With DFT-r2SCAN, we obtain for a (010) slab of ordered GaP0.5Sb0.5 [Cm] (thickness t = 6.1 Å) a surface energy per unit area of 0.7 J/m².
Calculations on a (100) slab of Cd3Hg2S3Se2 [C2] (thickness t = 14.1 Å) with DFT (LDA) (remark: doubtful: it includes the strain energy of another functional's geometry) yield a surface energy per unit area of 0.7 J/m².
With MS1, we obtain for the (100) surface of VIr8Ni2 [C2/m] (19.5 Å film) (remark: doubtful: it includes the strain energy of another functional's geometry) a surface energy per unit area of 2.9 J/m².
With DFT (LDA), we obtain for a (100) slab of Ag5Cu3 [C2/m] (thickness t = 9.0 Å) a work function Φ of 4.5 eV.
With DFT-HSE06, we obtain for Hf6ZrCN6 [R3m] a N(E) within ~0.4 eV of EF of 0.232 states/eV per atom.
Calculations on a (110) slab of Na3BrI2 [I4/mmm] (thickness t = 12.6 Å) with DFT-PBEsol yield an ionization potential (IP) of 6.1 eV.
With r²SCAN+D3(BJ), we obtain for NaOsOCl4 [C2/m] a calculated band gap Eg of 0.0 eV.
With DFT-PBEsol, we obtain for the neutral point defect V(Ga) in ordered In0.5Ga0.5As [Pmc21] (supercell of 32 atoms) a calculated HOMO-LUMO energy gap ΔEHL of 0.000 eV.
With DFT-r2SCAN, we obtain for the (001) surface of ScNiP [Pnma] (3.5 Å film) a surface energy per unit area of 1.8 J/m².
With DFT-r2SCAN, we obtain for a (100) slab of YbNi2P2 [I4/mmm] (thickness t = 11.5 Å) a surface energy per unit area of 1.6 J/m².
With r²SCAN+rVV10, we obtain for HfNi6Zn [P-6m2] an E_form of -0.2 eV atom⁻¹.
Calculations on a (100) slab of Mg2V3O8 [C2/m] (thickness t = 9.8 Å) with DFT-HSE06 (remark: doubtful: the cell isn't fully relaxed) yield an electron affinity χ of 2.3 eV.
With DFT-PBEsol, we obtain for Ga2GeSe [I-42d] (remark: without LO-TO splitting) a highest optical phonon frequency at Γ of 289 cm-1.
With rVV10, we obtain for a two-dimensional (2D) nanosheet of VSn2Se6 [R-3] (1 ML) (remark: not the ground state; doubtful: the cells may differ in a second way, such as a distortion that only some of them made, so their differences needn't come from the stated change) a cleavage energy Ecl of 0.5 J/m².
Calculations on a (110) slab of ordered Fe2Ga0.5Al2.5 [P4/mmm] (thickness t = 6.2 Å) with DFT-r2SCAN (remark: doubtful) yield a work function Φ of 4.5 eV.
Calculations on Ta substituting for W in a sheet of WMoTe4 (1 in 6) with DFT-PBEsol (remark: doubtful) yield a substitutional energy of -0.7 eV.
With DFT-HSE06, we obtain for a neutral N vacancy in Ti4AuSbN2 [P-6m2] (32-atom cell) a N(E) within ~0.4 eV of EF of 0.513 states/eV per atom.
With DFT-HSE06, we obtain for a neutral Ga vacancy in CuGa4AlO8 [F-43m] (28-atom cell) (remark: doubtful: a missing or small moment may come from starting with too little spin, or none) a N(E) within ~0.4 eV of EF of 0.126 states/eV per atom.
Calculations on Al substituting for Zn (next to 2 Se and 2 Te) in HgZnSeTe [P1] (1 in 8) with DFT-r2SCAN yield a calculated widest DOS gap near the Fermi level EF of 0.384 eV and a calculated HOMO-LUMO energy gap ΔEHL of 0.000 eV.
Calculations on the neutral point defect Zn(i) in ordered Cd0.625Zn0.375Se [Cm] (32-atom host supercell, chemical potentials taken from the elemental phases) with PET-OMAD-S+D3(BJ) (machine-learned potential) yield a formation enthalpy of 1.6 eV.
With r²SCAN+rVV10, we obtain for a two-dimensional (2D) nanosheet of PbB2O3F2 [P31m] (1 ML) (remark: doubtful) an ionization potential (IP) of 11.3 eV.
Calculations on the point defect Bi(Se) (next to 3 Hf) in HfZrSe2Te2 [P-3m1] (site fraction 1/16) with rVV10 yield a substitutional energy of 2.4 eV.
With DFT-HSE06, we obtain for the neutral point defect V(Rh) (site 1 of 2) in Rh3Cu [I4/mmm] (supercell of 32 atoms) a N(E) within ~0.4 eV of EF of 0.799 states/eV per atom.
With DFT-r2SCAN, we obtain for the neutral point defect Ag(Cr) in AgCrTiS4 [I212121] (28-atom host supercell, chemical potentials taken from the elemental phases) a formation enthalpy of 3.4 eV.